First-principles data

At the r2SCAN with HSE06 band edges level, an interstitial H atom in tetragonal lead tellurite (in the growth environment that most promotes this defect) shows a formation energy with Fermi level in mid gap of 0.24 eV.
According to r2SCAN+rVV10 with HSE06 band edges, a Ti monovacancy in rhombohedral titanium disulfide (R$\bar{3}$m, No. 166) (in the growth environment that most promotes this defect) (remark: further charges may be stable) has a formation energy with Fermi level in mid gap of 2.40 eV.